Calculated properties

According to r²SCAN, ScAl2Si (space group I4/mmm) has a lowest optical-branch frequency at the BZ center (negative for an imaginary mode) of 82.73 cm-1, an e-ph resistivity at 300 K (I ∥ ab) of 10.70 μΩ-cm, a phonon-limited resistivity along the c axis at 300 K of 11.46 μΩ-cm, an electron-phonon coupling strength λ of 0.336 and an average distance an electron travels between collisions at 300 K of 14.10 nm. At the r²SCAN level, SrAg2SiS4 (space group I222) (with the lattice vectors of BaAg2SiS4) shows a lowest optical-branch frequency at the BZ center (negative for an imaginary mode) of 44.56 cm-1, a mean high-frequency relative permittivity of 5.487 and a direction-averaged n(0) of 2.342. At the PBEsol level, Sn4GeSeTe4 (space group R3m) shows a lowest optical-branch frequency at the BZ center (negative for an imaginary mode) of 24.06 cm-1. According to EAM (force field), Ti2CuAl5 (space group P4/mmm) has a lowest optical-branch frequency at the BZ center (negative for an imaginary mode) of 105.8 cm-1.